We ran r2SCAN on the point defect Si$_{B}$ (site 1 of 4) in trigonal AlBN$_2$ [#156] (Si doping level: 25%) and found that its net spin magnetization integrated over the cell is 1 μ_B and its largest local magnetic moment (spin contribution) is 0.135 μ_B. We ran PBE on the point defect Va$_{P}^{0}$ in cubic B$_4$SbP$_3$ [#215] (32-atom supercell) and found that its net spin magnetization integrated over the cell is 0.926 μ_B and its largest local magnetic moment (spin contribution) is 0.033 μ_B. We ran r2SCAN on the point defect Va$_{Al}^{0}$ in rhombohedral InAlN$_2$ [#160] (28-atom supercell) and found that its net spin magnetization integrated over the cell is 3 μ_B and its largest local magnetic moment (spin contribution) is 0.480 μ_B. We ran PBEsol on the point defect Bi$_{Ti}$ in tetragonal PbTiO$_3$ [#99] (Bi doping level: 25%) and found that its net spin magnetization integrated over the cell is 0.999 μ_B and its largest local magnetic moment (spin contribution) is 0.187 μ_B. We ran TPSS on the point defect Sb$_{Sn}$ (site 2 of 2) in monoclinic SnSiO$_4$ [#3] (sublattice concentration 1/6) and found that its net spin magnetization integrated over the cell is 1 μ_B and its largest local magnetic moment (spin contribution) is 0.205 μ_B. When the point defect Br$_{Se}$ in a sheet of GaSe (sublattice concentration 1/18) is calculated with PBEsol (remark: doubtful), the net spin magnetization integrated over the cell is 0.000 μ_B and the largest local magnetic moment (spin contribution) is 0.000 μ_B. We ran PBEsol on a neutral Si vacancy (next to 4 Sn) in Sn2SiGe3 [P3m1] (36-atom cell) (remark: doubtful) and found that its net spin magnetization integrated over the cell is 0.169 μ_B and its largest local magnetic moment (spin contribution) is 0.015 μ_B. When the point defect Cd$_{Ga}$ in rhombohedral In$_2$ScGaO$_6$ [#146] (sublattice concentration 1/4) is calculated with PBE, the net spin magnetization integrated over the cell is 1 μ_B and the largest local magnetic moment (spin contribution) is 0.100 μ_B. We ran PBE on the point defect In$_{P}^{0}$ in rhombohedral In$_3$GaPAs$_3$ [#160] (32-atom supercell) (remark: doubtful: the moment doesn't fit the electron count, so bands are partly filled on this k-mesh) and found that its net spin magnetization integrated over the cell is 1.56 μ_B and its largest local magnetic moment (spin contribution) is 0.210 μ_B. When the point defect B$_{C}$ (site 1 of 6) in trigonal SnSi$_5$C$_6$ [#156] (sublattice concentration 1/18) is calculated with WC (remark: doubtful), the net spin magnetization integrated over the cell is 0.203 μ_B and the largest local magnetic moment (spin contribution) is 0.046 μ_B. We ran SCAN on N substituting for O (next to 2 Hf) in HfZrO4 [P-4m2] (under -1% of biaxial strain in the (001) plane, 12.5% N) and found that its net spin magnetization integrated over the cell is 1 μ_B and its largest local magnetic moment (spin contribution) is 0.493 μ_B. When the point defect N$_{O}$ (site 2 of 6) in monoclinic TiSiO$_4$ [#3] (sublattice concentration 1/24) is calculated with PBEsol, the net spin magnetization integrated over the cell is 1 μ_B and the largest local magnetic moment (spin contribution) is 0.548 μ_B.